Simulation summary

We ran r2SCAN with spin–orbit coupling + Boltzmann transport with a constant mean free path on As4Nb7 (No. 12) (r2SCAN structure, axes b < c < a) (remark: the same calculation in r2SCAN missed its lab check; a component's sign depends on the scattering that is assumed) and found that its ordinary weak-field Hall coefficient at 295 K (negative if electron-like) (averaged over directions) is -0.593 ×10⁻¹⁰ m³/C. When an interstitial F atom (F(i)) in zinc-blende gallium(III) phosphide is calculated with r2SCAN, the Bader charge of the F atom (defect charge +1) is -0.83 e and the Bader charge of the F atom (defect charge -1) is -0.84 e. When an In atom (bonded to 5 O; 3.22 Å from the defect) at interstitial H (charge -1; as H on metal; nearest metals Zn at 1.6 Å, In at 1.8 Å, In at 3.2 Å, In at 3.4 Å and Ga at 3.5 Å) in amorphous oxide with a metal composition of In:Ga:Zn = 2:1:1 is calculated with r2SCAN (remark: not checked against measurements; a learned potential made the glass; usually not the lowest form at this charge; includes a lasting rearrangement of the glass; without the cell's charged background, about 0.2 eV higher per unit of positive charge; with the core hole its sign may differ), the initial-state In 1s binding-energy shift (relative to its element's mean in the defect-free film) is 0.63 eV and the initial-state In 1s binding-energy shift (relative to the same atom without the defect) is 0.09 eV. We ran r2SCAN on an O atom (bonded to 2 In and 1 Ga; to 1 In and 2 Ga without the defect; 3.38 Å from the defect) at interstitial H (charge -1; as H on metal; nearest metals Zn at 1.6 Å, In at 2.1 Å, Ga at 2.7 Å, In at 2.8 Å and In at 3.3 Å) in amorphous In-Ga-Zn oxide (In:Ga:Zn = 2:2:1) (remark: such values missed their lab check; a learned potential made the glass; usually not the lowest form at this charge; includes a lasting rearrangement of the glass) and found that its quadrupole coupling C_Q of ¹⁷O is -4.34 MHz and its field-gradient asymmetry η is 0.38. When the etch step (*O)3Si(OH) + HF(g) + H2O(g) → (*O)2SiF(OH) + *OH + H2O(g) (HF breaking the Si-O back bond, with H2O as the proton's relay) on α-cristobalite SiO2(101) with 4.9 single silanols per nm² (1.63 nm² cell) is calculated with r2SCAN+rVV10 (remark: this method missed its lab check on barriers), the activation barrier (from the adsorbed state) is 1.08 eV, the transition-state energy (relative to the separated reactants) is -0.28 eV and the reverse barrier (from the adsorbed products) is 0.31 eV. We ran B2GP-PLYP-D3(BJ)//ωB97X-D3(BJ) on gaseous Mo(CO)(NO)⁻ (singlet, anion of: carbonyl(nitrosyl)molybdenum) and found that its electronic energy of the quintet relative to the singlet is 1.19 eV. When an O atom (of a hydroxyl; neighbours Ga at 1.94 Å (which has 4 O), Zn at 2.06 Å (4 O); H at 0.972 Å; 0.97 Å from the defect) at interstitial H (charge +1; as a hydroxyl; nearest metals Ga at 2.4 Å, Zn at 2.7 Å, Zn at 2.8 Å, Zn at 2.9 Å and Ga at 3.0 Å) in amorphous oxide with a metal composition of In:Ga:Zn = 3:1:1 is calculated with r2SCAN with half a core hole (remark: such values missed their lab check; a learned potential made the glass), the shift of the onset of the O K-edge absorption (relative to the same atom without the defect) is 2.02 eV and the shift of the centroid of the O K-edge absorption (relative to the same atom without the defect) is 1.40 eV. When the C54 TiSi2(001) / 3 atomic planes of N-terminated rock-salt TiN(111) / bcc Mo(110) junction (listed from the bottom up, matched at 7:18:20 surface cells, strained by up to 3.1%, each crystal's close-packed rows turned from the last one's by 15° then 0°, with a the shortest axis and c the longest) is calculated with r2SCAN (remark: this method missed its lab check; an idealized interface; it has moments that may be an artifact), the work of adhesion (between the lower TiSi2 and the TiN) is 2.70 J/m² and the work of adhesion (between the TiN and the upper Mo) is 4.52 J/m². When C-for-P substitution in suspended monolayer black phosphorus is calculated with rev-vdW-DF2 (remark: such values missed their lab check), the transition level above valence band (0/-1) is 0.68 eV, the transition level below conduction band (0/-1) is 0.10 eV and the transition level relative to the vacuum level (0/-1) is -4.47 eV. We ran rev-vdW-DF2 on a neighbouring pair of Se vacancies in one Se sublayer of free-standing monolayer 1T-PtSe2 (remark: an unsure charge correction; such values missed their lab check) and found that its transition level above valence band (+2/+1) is -0.62 eV, its transition level below conduction band (+2/+1) is 1.93 eV and its transition level relative to the vacuum level (+2/+1) is -6.49 eV. When interstitial hydrogen in amorphous indium gallium zinc oxide (In:Ga:Zn = 3:2:1) (174-atom sample no. 1, Fermi level at the conduction band minimum, against ½H2) is calculated with HSE06 (remark: a learned potential made the glass; not checked against measurements), the formation energy at the most stable site (charge +1) is -1.09 eV and the formation energy at the most stable site (charge -1, counting only the hydride at -1) is 0.68 eV. We ran r2SCAN with semicore states on an In atom (bonded to 6 O at 2.11 to 2.51 Å) in amorphous indium gallium oxide with an atomic In:Ga ratio of 3:1 (defect-free, quenched sample 1) (remark: such values missed their lab check, which had only other elements; a learned potential made the glass) and found that its quadrupole coupling C_Q of ¹¹⁵In is 271 MHz. When W(PF3)⁻(g) → W(g) + PF3⁻(g) is calculated with ωB97M-V//ωB97X-D3(BJ) (remark: not checked against measurements; includes a large, rough spin-orbit shift; a ground state's spin is unsure), the dissociation energy at 0 K is 2.73 eV. When the reaction HexSH → C6H13S* + H* (by S-H scission; HexSH = hexanethiol) on amorphous HfO2 with 6.7 OH per nm² (1.19 nm² cell, gas at 10 Pa) is calculated with transition-state theory on optB88-vdW//r2SCAN+rVV10 (remark: r2SCAN+rVV10 missed its lab check on sticking probabilities; one patch of a glass that a learned potential made; other bonds change too; with estimated vibrations), the log10 of the rate constant of the reaction from the adsorbed state in s⁻¹ (250 °C) is 8.6. When an In atom (neighbours O at 2.15, 2.16, 2.22, 2.33, 2.38 and 2.63 Å; H at 1.82 Å; nearest metal Ga at 3.12 Å; 1.82 Å from the defect) at an O vacancy holding one H (charge +1; as H on metal; the missing O was bonded to 2 In and 1 Ga; nearest metals In at 2.0 Å, In at 2.1 Å, Ga at 2.8 Å, In at 3.1 Å and Ga at 3.2 Å) in amorphous indium gallium oxide with an atomic In:Ga ratio of 2:1 is calculated with r2SCAN ΔSCF (remark: not checked against measurements; a learned potential made the glass; includes a lasting rearrangement of the glass; without the cell's charged background, about 0.2 eV higher per unit of positive charge), the core-level In 3d binding-energy shift (relative to its element's mean in the defect-free film) is -0.30 eV. When the reaction Ti(CH3NCH2)(N(CH3)2)* → Ti(N(CH3)2)* + CH3NCH2* on Si/Ti-terminated C54-TiSi2(131) (axes a < b < c) is calculated with r2SCAN+rVV10//rev-vdW-DF2 (remark: the same calculation in rev-vdW-DF2 missed its lab check; the barrier may be too low, as DFT didn't follow the whole path), the activation barrier from the adsorbed reactant is 1.82 eV. When a Si dangling bond (backed by three Si, a centre of the Pb family) near the interface of SiO2/Si0.75Ge0.25(110) strained to Si (0.9 Å into the Si0.75Ge0.25 from interface 1, total charge 0, reaction: Si• + H2 → Si-H + H) is calculated with r2SCAN+rVV10 + transition-state theory with a kT/h prefactor (remark: one path at one site in one model; the released atom ends up bonded, not free; the reactants have a lower arrangement; the same calculation in HSE06 missed its lab check), the log10 of the zero-point-corrected forward rate per second (at 125 °C) is 3.8 and the log10 of the zero-point-corrected forward rate per second (at 400 °C) is 7.7. When SiH3F* → SiH2F* + H* on the Si-terminated NbSi2(10-12) surface is calculated with harmonic transition-state theory on rev-vdW-DF2 (remark: this method missed its lab check on barriers), the log10 of the forward rate constant in s⁻¹ (200 °C) is 13.0, the log10 of the forward rate constant in s⁻¹ (300 °C) is 13.1, the log10 of the forward rate constant in s⁻¹ (400 °C) is 13.1, the log10 of the backward rate constant in s⁻¹ (300 °C, per site at unit coverages) is 9.9 and the log10 of the reaction probability per collision from the gas (300 °C) is 0.0. When the hop of a host Lu atom into an adjacent Lu vacancy in lutetium monosilicide (LuSi) (No. 63) (3.75 Å jump with fractional vector 0, 0, -1) is calculated with PBEsol + a wind-force scattering model (remark: the same calculation in r2SCAN missed its lab check; its sign is often wrong in transition metals), the electron-wind coefficient K, the wind's effective charge times the resistivity (negative if pushed along the electron flow) (current along the jump) is -215 μΩ cm. When the gas-phase dissociative ionization e⁻ + SiMeF → SiMe⁺ + F + 2 e⁻ is calculated with CCSD(T)//ωB97X-D3(BJ) (remark: not checked against measurements), the thermochemical threshold energy at 0 K is 13.33 eV. When the Ga-Li pair (GaZn–LiZn) in wurtzite zinc(II) oxide (No. 186) (charge 0, atom: O with 1 Ga at 1.84 Å, 2 Zn at 1.98 Å and 1 Li at 2.06 Å, 1.8 Å from the defect) is calculated with PBEsol ΔSCF on r2SCAN geometries (remark: such values missed their lab check), the core-level O 1s binding-energy shift (relative to the perfect crystal) is 0.15 eV. We ran r2SCAN+rVV10 on the ferroelectric orthorhombic phase of HfO2 with 25% Zr on cation sites, the dopants filling neighbouring cation layers perpendicular to [100] one after another (stress-free, Hf24Zr8O64 cell) and found that its effective coordination number of Zr is 6.8, its mean bond length of Zr is 2.145 Å, its effective coordination number of Hf is 6.8, its mean bond length of Hf is 2.133 Å, its effective coordination number of O is 3.4 and its mean bond length of O is 2.134 Å. When an O atom (bonded to V) of gaseous triisopropoxooxovanadium (VO(OiPr)3) (isolated molecule) is calculated with HSE06 ΔSCF on r2SCAN+rVV10 geometries (remark: its lab check passed, but lacked some of these elements), the core-level O 1s binding energy (from the vacuum level, calibrated to one measured line) is 536.54 eV and the core-level O 1s binding-energy shift (relative to O bonded to 2 H in gaseous H2O) is -3.36 eV. We ran PBEsol on polar Pca2₁ Hf0.5Zr0.5O2 containing Gd on 6.25% of cation sites together with compensating O-site vacancies on 1.56% of O sites ((001) film at -2% biaxial strain, one quasi-random Hf15Zr15Gd2O63 cell, single domain, axis 1 the long one and 3 along the polarization as counted from fluorite) (remark: not checked against measurements) and found that its elastic constant C44 is 83 GPa, its elastic constant C55 is 85 GPa and its elastic constant C66 is 126 GPa. We ran HSE06 ΔSCF on r2SCAN geometries on an O atom (neighbours Zn at 1.94 Å (which has 5 O), Zn at 2.02 Å (4 O), In at 2.08 Å (5 O), Zn at 2.19 Å (4 O); 2.21 Å from the defect) at an O vacancy holding one H (charge -1; as H on metal; the missing O was bonded to 1 In and 3 Zn; nearest metals Ga at 1.5 Å, In at 1.8 Å, Zn at 2.5 Å, Zn at 2.6 Å and Zn at 3.3 Å) in amorphous oxide with a metal composition of In:Ga:Zn = 1:1:4 (remark: not checked against measurements; a learned potential made the glass; metals trap two of the electrons, and in HSE06 such forms are almost never as stable as charge +1; without the cell's charged background, about 0.2 eV higher per unit of positive charge) and found that its core-level O 1s binding-energy shift (relative to its element's mean in the defect-free film) is -1.47 eV. We ran ωB97M-V without VV10//ωB97X-D3(BJ) on gaseous Y(vinyl)Cl2 (name: dichloro(vinyl)yttrium) and found that its dipole moment is 3.12 D. We ran LAK on r2SCAN geometries on an In atom (neighbours O at 2.09, 2.20, 2.25, 2.28 and 2.28 Å; nearest metal Ga at 3.07 Å; 2.06 Å from the defect) with the most spin in its sphere at an O vacancy (charge +1; the missing O was bonded to 3 In and 1 Zn; nearest metals In at 2.1 Å, Zn at 2.2 Å, In at 2.6 Å, In at 3.1 Å and In at 3.3 Å) in InGaZnO4 quenched into the amorphous state at 3 K ps⁻¹ (remark: a learned potential made the glass; it may ionize in a larger cell; this form is never the stable one in HSE06) and found that its net s spin on the atom (in its PAW sphere) is 0.093 electrons, its net p spin on the atom (in its PAW sphere) is 0.039 electrons and its net d spin on the atom (in its PAW sphere) is 0.001 electrons. When Mo in place of one N atom 4.3 Å below the TiN(100) surface (Mo relaxes off the site) is calculated with rev-vdW-DF2, the height of Mo above the clean surface's top atoms is -4.68 Å, the displacement of Mo from the lattice site is 0.93 Å, the distance from Mo to the nearest Ti is 2.21 Å, the distance from Mo to the nearest N is 2.23 Å, the Bader charge of Mo is -0.39 e and the largest displacement of a host atom is 0.55 Å. When monoclinic Hf0.5Zr0.5O2 (P21/c) (stress-free, one quasi-random Hf16Zr16O64 cell) is calculated with LDA, the shortest edge of the pseudocubic cell is 5.067 Å, the middle edge of the pseudocubic cell is 5.161 Å and the longest edge of the pseudocubic cell is 5.228 Å. We ran transition-state theory on rev-vdW-DF2//r2SCAN+rVV10 on the reaction MoO2Cl2 → MoOCl2* + O* at a full inhibitor layer of butylphosphonic acid (bound by BuPO3H2 → PC4H10O3* + ½ H2; 5.4 per nm²) on clean (110) facet of W (1.48 nm² cell, gas at 10 Pa) (remark: not checked against measurements; a higher saddle may lie on the way; from a constrained structure, not a true saddle; its electronic state is in doubt; other bonds change too; the inhibitors move aside, over an unknown barrier; the top may be a constrained point on the way into the layer; with estimated vibrations) and found that its log10 of the reverse rate constant in s⁻¹ (400 °C) is -0.9. When subsurface interstitial O under the Pd(100) surface (1.6 O atoms/nm², most stable site up to 2.15 Å deep) is calculated with r2SCAN+rVV10 on rescaled rev-vdW-DF2 geometries (remark: the same calculation in rev-vdW-DF2 missed its lab check on pure metals), the absorption energy (O taken from gaseous H2O minus H2, negative if exothermic) is 2.20 eV and the energy relative to O on the surface is 1.27 eV. When interstitial Fe in bixbyite In2O3 (Ia-3) is calculated with HSE06 (remark: a lower state may be missing; this method missed its lab check on levels), the zero phonon line (hole capture at charge +2) is 1.33 eV, the relaxation energy (hole capture at charge +2) is 1.15 eV, the mean phonon energy (hole capture at charge +2) is 51 meV, the lower bound on the Huang Rhys factor (hole capture at charge +2) is 22.6 and the classical barrier to nonradiative capture (hole capture at charge +2) is 0.01 eV.